Simulation summary

[GGA-PBEsol] ScAg2Zn (P4mm): ΔHf = -0.20 eV per atom
[r2SCAN meta-GGA] Mg₂PbF₆ (P-31m) (remark: doubtful): reciprocal of the direction-averaged inverse hole effective mass = 1.240 mₑ
[BEEF-vdW] CaAlSi (I41md), (100) surface, 6.3 Å film (remark: doubtful: it includes the strain energy of another functional's geometry): surface energy σ = 0.99 J m-2
[HISS] V₅MoMn₄(101) surface (P4/mmm), 11.3 Å film: WF = 3.97 eV
[r2SCAN meta-GGA] CuAgGa₄As₂Te₄ (C222): VRH shear modulus G = 27.31 GPa, Young's modulus (Voigt–Reuss–Hill average) = 70.66 GPa, mixing energy relative to CuGa₂AsTe₂ and AgGa₂AsTe₂ in the I-4m2 structure = 7.144 meV atom⁻¹, ν_VRH = 0.294, longitudinal wave velocity of the polycrystalline aggregate = 4.037 km s⁻¹, isotropic aggregate VS = 2.182 km s⁻¹
[GGA-PBEsol] CdZn₃S₃Se (Cm): bulk elastic modulus = 70 GPa
[GGA-PBEsol] K₃NaAu₂Bi₂ (Pm), silver substituting for gold, 25% Ag: calculated largest energy gap near the Fermi level = 0.668 eV, calculated gap between the highest occupied and lowest unoccupied levels = 0.668 eV
[GGA-PBEsol] TiTaCN (R3m), neutral interstitial boron atom, 28-atom cell: electronic DOS in a window of about ±0.4 eV centered on the Fermi energy = 0.332 states/eV per atom
[optB86b-vdW] Ba₂LaCo₂TaO₈ (P4/mmm): electronic DOS in a window of about ±0.4 eV centered on the Fermi energy = 0.450 states/eV per atom, spin polarization ratio near the Fermi energy = -71.94 %, largest atomic spin magnetic moment = 2.050 μ_B
[GGA-PBEsol] CeAu₄Zn₂ (I4/mmm): largest atomic spin magnetic moment = 0.460 μ_B
[r2SCAN+rVV10] RhB (P63/mmc), (10-10) surface, 5.8 Å film (remark: doubtful: it includes the strain energy of another functional's geometry): surface energy σ = 2.88 J m-2
[vdW-DF2] Hf3V2Ge3 (P63/mcm), Ta substituting for Hf, 1 in 12: electronic DOS in a window of about ±0.4 eV centered on the Fermi energy = 0.643 states/eV per atom